Compound & Symmetry & Method & Result \\
\hline
CaMg$_{2}$S$_{3}$ & Immm, no. 71 & GW (G0W0 from r2SCAN) & calculated direct band gap 4.899 eV \\
Al$_{3}$BNP$_{3}$ & Cm, no. 8 & SOGGA & G$_{H}$ 57.24 GPa; polycrystalline Young's modulus (Hill) 145.7 GPa; VRH Poisson's ratio 0.273; longitudinal wave velocity of the polycrystalline aggregate 8.261 km s⁻¹; polycrystalline transverse sound velocity 4.616 km s⁻¹; Debye temperature from elastic wave velocities 615.6 K \\